Q: What does PBEsol give for the band of the umbrella of SiH3 bonded to Ge (one mode per cell) at the reacting site after the step SiH3Cl(g) → SiH3* + Cl* (at the two atoms of one dimer (bare Ge and bare Ge)) on H/Si(001)-(2×1) (fully covered apart from the reacting sites) (2.4 nm² cell) (remark: not checked against measurements; the product may have lower forms; rough, from few k-points)?
A: The infrared intensity (per cell, summed over both in-plane directions) is 140 km/mol.

Task: estimate the PBEsol result for the band of the skeletal bend at N bonded to two C and Hf (mixed with the Hf-N stretch of N bonded to two C and Hf; rock of CH3 bonded to N; one mode per cell) at the reacting site after the step O-H* + HfCp(NMe2)3 → O-Hf(C5H5)(NMe2)2* + HNMe2 on α-cristobalite SiO2(101) slab bearing 4.9 single silanols (≡Si-OH) per square nanometer of surface (1.6 nm² cell) (remark: not checked against measurements; the product may have lower forms; rough, from few k-points).
Answer: infrared intensity (per cell, summed over both in-plane directions) 12 km/mol